{"formula": "amorphous oxide of In and Ga in the atomic ratio 3:1", "case": "In atom (bonded to 6 O; to 5 O without the defect; 2.80 Å from the defect) at interstitial H (charge -1; as a hydroxyl; nearest metals Ga at 2.3 Å, In at 2.7 Å, In at 2.8 Å, In at 2.9 Å and In at 3.1 Å)", "xc": "HSE06 on r²SCAN geometries", "remark": "such values missed their lab check, which had only other elements; a learned potential made the glass; metals trap two of the electrons, and in HSE06 such forms are almost never as stable as charge +1; includes a lasting rearrangement of the glass", "¹¹⁵In C_Q [MHz]": 156}
{"formula": "amorphous In-Zn oxide (In:Zn = 5:1)", "case": "In atom (bonded to 6 O at 2.07 to 2.33 Å), defect-free, quenched sample 4", "xc": "DFT-r2SCAN", "remark": "such values missed their lab check, which had only other elements; a learned potential made the glass", "¹¹⁵In C_Q [MHz]": -178, "EFG asymmetry parameter η": 0.61}
{"formula": "non-crystalline In–Ga–Zn oxide with [In]:[Ga]:[Zn] = 5:1:6", "case": "In atom (bonded to 6 O; 3.72 Å from the defect) at an O vacancy (charge +2; the missing O was bonded to 1 In and 3 Zn; nearest metals Zn at 2.2 Å, In at 2.3 Å, Zn at 2.3 Å, Zn at 2.9 Å and Zn at 3.7 Å)", "xc": "HSE06 on r²SCAN geometries", "remark": "such values missed their lab check, which had only other elements; a learned potential made the glass; includes a lasting rearrangement of the glass", "¹¹⁵In C_Q [MHz]": 204}
{"formula": "amorphous oxide of In and Zn in the atomic ratio 1:3", "case": "In atom (bonded to 5 O; to 6 O without the defect; 2.69 Å from the defect) at an O vacancy holding one H (charge +1; as H on metal; the missing O was bonded to 3 In and 1 Zn; nearest metals In at 2.0 Å, In at 2.3 Å, Zn at 2.6 Å, In at 2.7 Å and In at 3.6 Å)", "xc": "DFT-r2SCAN", "remark": "such values missed their lab check, which had only other elements; a learned potential made the glass", "¹¹⁵In C_Q [MHz]": 209, "EFG asymmetry parameter η": 0.72}
{"formula": "amorphous oxide of In and Zn in the atomic ratio 1:2", "case": "In atom (bonded to 5 O; 3.09 Å from the defect) at an O vacancy with one H 4.2 Å away (charge -1; as H on metal; the missing O was bonded to 2 In and 2 Zn; the metals nearest to the vacant site are In at 1.6 Å, Zn at 2.0 Å, Zn at 2.5 Å, In at 3.1 Å and Zn at 3.3 Å)", "xc": "LAK on r²SCAN geometries", "remark": "such values missed their lab check, which had only other elements; a learned potential made the glass; it may ionize in a larger cell; metals trap two of the electrons, and in HSE06 such forms are almost never as stable as charge +1", "¹¹⁵In C_Q [MHz]": -226}
{"formula": "non-crystalline In–Ga–Zn oxide with [In]:[Ga]:[Zn] = 3:2:1", "case": "In atom (bonded to 5 O at 2.08 to 2.32 Å), non-defective cell, melt-quench realization 4", "xc": "HSE06 on r²SCAN geometries", "remark": "such values missed their lab check, which had only other elements; a learned potential made the glass", "¹¹⁵In C_Q [MHz]": -303}
{"formula": "non-crystalline In–Ga–Zn oxide with [In]:[Ga]:[Zn] = 1:3:6", "case": "In atom (bonded to 5 O; 3.32 Å from the defect) at an O vacancy holding one H (charge +1; as H on metal; the missing O was bonded to 3 In and 1 Zn; nearest metals In at 2.2 Å, In at 2.5 Å, Zn at 2.5 Å, In at 2.5 Å and In at 3.0 Å)", "xc": "HSE06 on r²SCAN geometries", "remark": "such values missed their lab check, which had only other elements; a learned potential made the glass", "¹¹⁵In C_Q [MHz]": -150}
{"formula": "non-crystalline In–Ga–Zn oxide with [In]:[Ga]:[Zn] = 2:3:1", "case": "In atom (bonded to 6 O; 3.26 Å from the defect) at interstitial H (charge -1; as H on metal; nearest metals Ga at 1.9 Å, Ga at 2.0 Å, In at 2.0 Å, Zn at 2.6 Å and In at 3.3 Å)", "xc": "LAK on r²SCAN geometries", "remark": "such values missed their lab check, which had only other elements; a learned potential made the glass; usually not the lowest form at this charge", "¹¹⁵In C_Q [MHz]": -284}
{"formula": "amorphous In2O3", "case": "In atom (bonded to 4 O and 1 H; to 5 O without the defect; 2.04 Å from the defect) at an O vacancy holding two H (charge 0; as two H on metals; the missing O was bonded to 3 In; nearest metals In at 2.2 Å, In at 2.3 Å, In at 2.4 Å, In at 3.2 Å and In at 3.2 Å)", "xc": "LAK on r²SCAN geometries", "remark": "such values missed their lab check, which had only other elements; a learned potential made the glass", "¹¹⁵In C_Q [MHz]": -260}
{"formula": "amorphous In-Ga oxide (In:Ga = 2:1)", "case": "In atom (bonded to 5 O at 2.06 to 2.22 Å), defect-free, quenched sample 6", "xc": "HSE06 on r²SCAN geometries", "remark": "such values missed their lab check, which had only other elements; a learned potential made the glass; the sign means little, as η is near 1", "¹¹⁵In C_Q [MHz]": -190}
{"formula": "amorphous oxide of In and Zn in the atomic ratio 1:1", "case": "In atom (bonded to 6 O at 2.11 to 2.29 Å), non-defective cell, melt-quench realization 6", "xc": "DFT-r2SCAN", "remark": "such values missed their lab check, which had only other elements; a learned potential made the glass", "¹¹⁵In C_Q [MHz]": 96, "EFG asymmetry parameter η": 0.38}
{"formula": "amorphous oxide of In and Ga in the atomic ratio 1:1", "case": "In atom (bonded to 6 O at 2.13 to 2.36 Å), non-defective cell, melt-quench realization 7", "xc": "HSE06 on r²SCAN geometries", "remark": "such values missed their lab check, which had only other elements; a learned potential made the glass", "¹¹⁵In C_Q [MHz]": -200}
{"formula": "amorphous In-Zn oxide (In:Zn = 2:1)", "case": "In atom (bonded to 6 O at 2.08 to 2.30 Å), defect-free, quenched sample 3", "xc": "HSE06 on r²SCAN geometries", "remark": "such values missed their lab check, which had only other elements; a learned potential made the glass", "¹¹⁵In C_Q [MHz]": -175}
{"formula": "non-crystalline In–Ga–Zn oxide with [In]:[Ga]:[Zn] = 10:1:1", "case": "In atom (bonded to 6 O; 3.78 Å from the defect) at interstitial H (charge -1; as a hydroxyl; nearest metals In at 2.7 Å, In at 2.8 Å, Zn at 2.9 Å, In at 3.2 Å and In at 3.3 Å)", "xc": "LAK on r²SCAN geometries", "remark": "such values missed their lab check, which had only other elements; a learned potential made the glass; it may ionize in a larger cell; metals trap two of the electrons, and in HSE06 such forms are almost never as stable as charge +1", "¹¹⁵In C_Q [MHz]": -318}
{"formula": "amorphous In-Ga-Zn oxide (In:Ga:Zn = 4:1:1)", "case": "In atom (bonded to 6 O; 3.89 Å from the defect) at an O vacancy (charge +2; the missing O was bonded to 3 In and 1 Ga; nearest metals Ga at 2.3 Å, In at 2.6 Å, In at 2.6 Å, In at 2.6 Å and Zn at 2.7 Å)", "xc": "LAK on r²SCAN geometries", "remark": "such values missed their lab check, which had only other elements; a learned potential made the glass", "¹¹⁵In C_Q [MHz]": -264}
{"formula": "non-crystalline In–Ga–Zn oxide with [In]:[Ga]:[Zn] = 1:4:1", "case": "In atom (with a share of the trapped electrons; neighbours O at 2.25, 2.30, 2.31, 2.40 and 2.64 Å; nearest metal Zn at 3.27 Å; 2.5 Å from the defect) at an O vacancy holding one H (charge -1; as H on metal; the missing O was bonded to 1 In, 1 Ga and 1 Zn; nearest metals Zn at 2.2 Å, Ga at 2.2 Å, In at 2.5 Å, Ga at 2.8 Å and Zn at 3.1 Å)", "xc": "DFT-r2SCAN", "remark": "such values missed their lab check, which had only other elements; a learned potential made the glass; it may ionize in a larger cell; metals trap two of the electrons, and in HSE06 such forms are almost never as stable as charge +1", "¹¹⁵In C_Q [MHz]": 165, "EFG asymmetry parameter η": 0.33}